Simulation summary

strontium lanthanum tin oxide (SrLa2SnO) [P4/mmm] | r²SCAN+rVV10 | zz component of the Sr electric-field-gradient tensor in its principal axis system -4.21 ×10²¹ V/m² | EFG asymmetry parameter η at the Sr site 0.00 | Sr NQCC (absolute value) 31.0 MHz | max. NQR freq. (Sr) 5.17 MHz | zz component of the La electric-field-gradient tensor in its principal axis system -13.5 ×10²¹ V/m² | EFG asymmetry parameter η at the La site 0.31
cesium sodium uranium oxide (CsNaU2O7) [P4/mmm] | r2SCAN meta-GGA | zz component of the Cs electric-field-gradient tensor in its principal axis system 3.51 ×10²¹ V/m² | EFG asymmetry parameter η at the Cs site 0.00 | Cs NQCC (absolute value) 0.291 MHz | max. NQR freq. (Cs) 0.062 MHz | zz component of the Na electric-field-gradient tensor in its principal axis system -0.177 ×10²¹ V/m² | EFG asymmetry parameter η at the Na site 0.00
VFe3Ga [Cmcm] | r2SCAN meta-GGA | zz component of the V electric-field-gradient tensor in its principal axis system -0.76 ×10²¹ V/m² | EFG asymmetry parameter η at the V site 0.16 | V NQCC (absolute value) 0.957 MHz | max. NQR freq. (V) 0.205 MHz | zz component of the Ga electric-field-gradient tensor in its principal axis system 0.21 ×10²¹ V/m² | EFG asymmetry parameter η at the Ga site 0.34
C24H26N4O6S2 [P-1] | r²SCAN+rVV10 | zz component of the S electric-field-gradient tensor in its principal axis system -1.48 ×10²¹ V/m² | EFG asymmetry parameter η at the S site 0.97 | S NQCC (absolute value) 2.48 MHz | max. NQR freq. (S) 1.42 MHz
nickel iron silicide (Ni2FeSi) [P4/mmm] | r2SCAN meta-GGA | zz component of the Ni electric-field-gradient tensor in its principal axis system -3.53 ×10²¹ V/m² | EFG asymmetry parameter η at the Ni site 0.29 | Ni NQCC (absolute value) 13.8 MHz | max. NQR freq. (Ni) 7.00 MHz | zz component of the Fe electric-field-gradient tensor in its principal axis system 2.48 ×10²¹ V/m² | EFG asymmetry parameter η at the Fe site 0.00
YbBi2O4Cl [P4/mmm] | r2SCAN meta-GGA | zz component of the Bi electric-field-gradient tensor in its principal axis system -27.4 ×10²¹ V/m² | EFG asymmetry parameter η at the Bi site 0.00 | Bi NQCC (absolute value) 279 MHz | max. NQR freq. (Bi) 46.6 MHz | zz component of the O electric-field-gradient tensor in its principal axis system 5.78 ×10²¹ V/m² | EFG asymmetry parameter η at the O site 0.93
thallium titanium bromide (Tl3TiBr6) [P21/c] | r²SCAN+U+rVV10 | zz component of the Ti electric-field-gradient tensor in its principal axis system 8.19 ×10²¹ V/m² | EFG asymmetry parameter η at the Ti site 0.20 | Ti NQCC (absolute value) 48.9 MHz | max. NQR freq. (Ti) 10.4 MHz
intermetallic YSc4Hf [Amm2] | r2SCAN meta-GGA | zz component of the Y electric-field-gradient tensor in its principal axis system -3.97 ×10²¹ V/m² | EFG asymmetry parameter η at the Y site 0.02 | zz component of the Hf electric-field-gradient tensor in its principal axis system -11.1 ×10²¹ V/m² | EFG asymmetry parameter η at the Hf site 0.47 | Hf NQCC (absolute value) 903 MHz | max. NQR freq. (Hf) 189 MHz
francium rhenium fluoride (Fr2ReF7) [C2/c] | r2SCAN meta-GGA | zz component of the Fr electric-field-gradient tensor in its principal axis system 15.0 ×10²¹ V/m² | EFG asymmetry parameter η at the Fr site 0.52 | zz component of the Re electric-field-gradient tensor in its principal axis system -21.7 ×10²¹ V/m² | EFG asymmetry parameter η at the Re site 0.38 | Re NQCC (absolute value) 1018 MHz | max. NQR freq. (Re) 297 MHz
LaMnGa3 [I-4m2] | r2SCAN meta-GGA | zz component of the La electric-field-gradient tensor in its principal axis system 5.24 ×10²¹ V/m² | EFG asymmetry parameter η at the La site 0.00 | La NQCC (absolute value) 26.1 MHz | max. NQR freq. (La) 5.59 MHz | zz component of the Mn electric-field-gradient tensor in its principal axis system -4.14 ×10²¹ V/m² | EFG asymmetry parameter η at the Mn site 0.00
MnOF [R-3m] | r²SCAN+U | zz component of the Mn electric-field-gradient tensor in its principal axis system 1.72 ×10²¹ V/m² | EFG asymmetry parameter η at the Mn site 0.00 | Mn NQCC (absolute value) 13.7 MHz | max. NQR freq. (Mn) 4.12 MHz | zz component of the O electric-field-gradient tensor in its principal axis system 4.36 ×10²¹ V/m² | EFG asymmetry parameter η at the O site 0.00
La2WO6 [Pbca] | r2SCAN meta-GGA | zz component of the W electric-field-gradient tensor in its principal axis system 32.3 ×10²¹ V/m² | EFG asymmetry parameter η at the W site 0.99
Hf2FeCoRh2Al2 [P-4m2] | r2SCAN meta-GGA | zz component of the Hf electric-field-gradient tensor in its principal axis system 1.17 ×10²¹ V/m² | EFG asymmetry parameter η at the Hf site 0.94 | Hf NQCC (absolute value) 95.1 MHz | max. NQR freq. (Hf) 18.4 MHz | zz component of the Fe electric-field-gradient tensor in its principal axis system -0.31 ×10²¹ V/m² | EFG asymmetry parameter η at the Fe site 0.00
intermetallic Ta5WMn4 [P4/mmm] | r2SCAN meta-GGA | zz component of the W electric-field-gradient tensor in its principal axis system 13.5 ×10²¹ V/m² | EFG asymmetry parameter η at the W site 0.00
KLaHg2Cl8 [P-1] | r²SCAN+rVV10 | zz component of the K electric-field-gradient tensor in its principal axis system -1.45 ×10²¹ V/m² | EFG asymmetry parameter η at the K site 0.71 | K NQCC (absolute value) 2.11 MHz | max. NQR freq. (K) 1.14 MHz | zz component of the La electric-field-gradient tensor in its principal axis system 12.4 ×10²¹ V/m² | EFG asymmetry parameter η at the La site 0.20
MgThNpO6 [P-31c] | r²SCAN+U | zz component of the Mg electric-field-gradient tensor in its principal axis system 0.27 ×10²¹ V/m² | EFG asymmetry parameter η at the Mg site 0.00 | Mg NQCC (absolute value) 1.28 MHz | max. NQR freq. (Mg) 0.385 MHz | zz component of the Th electric-field-gradient tensor in its principal axis system -12.7 ×10²¹ V/m² | EFG asymmetry parameter η at the Th site 0.00